Calculated properties

Q: What does PBEsol on HSE06 geometries give for Au on Si's site next to interstitial F in diamond cubic Si in Fd-3m (charge 0, spin 1, about Cs symmetry, nucleus: Si with 4 Si at 2.34 to 2.36 Å, 3.73 Å from the atom with the most spin, mean of 2 alike) (remark: the ground state is unsure; the isotropic part lacks core polarization)?
A: The isotropic hyperfine interaction with the ²⁹Si nucleus is -12.7 MHz and the ²⁹Si anisotropic hyperfine parameter b (with A∥ = a + 2b) is -2.33 MHz.

Task: estimate the DD-PBE0 on HSE06 geometries result for the Ti_{Si}–V_{C} complex in 4H-SiC (4H polytype, charge +1, spin 1/2, on the hexagonal site of C and the quasi-cubic site of Si, about Cs symmetry, nucleus: Si with 4 C at 1.88 to 1.93 Å, 4.79 Å from the atom with the most spin) (remark: the isotropic part lacks core polarization).
Answer: isotropic hyperfine interaction with the ²⁹Si nucleus -20.9 MHz and ²⁹Si anisotropic hyperfine parameter b (with A∥ = a + 2b) -3.12 MHz

Task: estimate the DD-PBE0 on HSE06 geometries result for the N_{i} defect in beta-Si3N4 (charge -2, spin 1/2, about C1 symmetry, nucleus: Si with 4 N at 1.70 to 1.76 Å, 2.89 Å from the atom with the most spin) (remark: this charge is never the stable one; the isotropic part lacks core polarization).
Answer: isotropic hyperfine interaction with the ²⁹Si nucleus 5.85 MHz and ²⁹Si anisotropic hyperfine parameter b (with A∥ = a + 2b) -0.57 MHz

Q: What does HSE06 give for the Ge_{i} defect in zinc-blende SiGe in F-43m (an ordered alloy, charge +1, spin 1/2, about Cs symmetry, nucleus: Si with 4 Ge at 2.40 to 2.51 Å and 1 Si at 2.44 Å, 2.44 Å from the atom with the most spin, mean of 2 alike) (remark: this charge is never the stable one; the isotropic part lacks core polarization)?
A: The isotropic hyperfine interaction with the ²⁹Si nucleus is -43.9 MHz and the ²⁹Si anisotropic hyperfine parameter b (with A∥ = a + 2b) is -2.12 MHz.

Task: estimate the r2SCAN on HSE06 geometries result for Cu on Si's site in Si2N2O in Cmc21 (charge -1, spin 1, about C1 symmetry, nucleus: Si with 1 O at 1.64 Å and 3 N at 1.69 to 1.74 Å, 3.08 Å from the atom with the most spin) (remark: the isotropic part lacks core polarization).
Answer: isotropic hyperfine interaction with the ²⁹Si nucleus -2.20 MHz and ²⁹Si anisotropic hyperfine parameter b (with A∥ = a + 2b) -0.90 MHz

Q: What does HSE06 give for the F_{i}–F_{i} complex in α-quartz SiO2 (charge -1, spin 1/2, about C1 symmetry, nucleus: Si with 4 O at 1.60 to 1.63 Å, 3.44 Å from the atom with the most spin) (remark: this charge is never the stable one; HSE06, which gave the structure, may spread the hole too far; the isotropic part lacks core polarization)?
A: The isotropic hyperfine interaction with the ²⁹Si nucleus is 14.1 MHz and the ²⁹Si anisotropic hyperfine parameter b (with A∥ = a + 2b) is -0.90 MHz.

Task: estimate the HSE06 result for F on O's site in HfSiO4 in I41/amd (charge 0, spin 1/2, about Cs symmetry, nucleus: Si with 3 O at 1.61 to 1.62 Å and 1 Si at 2.66 Å, with the most spin) (remark: this charge is never the stable one; the isotropic part lacks core polarization).
Answer: isotropic hyperfine interaction with the ²⁹Si nucleus -802 MHz and ²⁹Si anisotropic hyperfine parameter b (with A∥ = a + 2b) -49.2 MHz